compound	system	theory	remark	ionization energy averaged over both surfaces [eV]	mean of the top- and bottom-surface EAs [eV]	theoretical energy gap (counting any surface states) [eV]
unsupported (100) nanosheet comprising 6 cationic layers of antipolar Pbca-HfO2	indexed on a 10.0 × 5.2 × 5.0 Å cell, at +3% biaxial strain, bare	HSE06 on r²SCAN+rVV10 geometries	not checked against measurements; it may have no barrier to the lower form; only metastable; the k-mesh can miss a band edge	8.17	2.95	5.21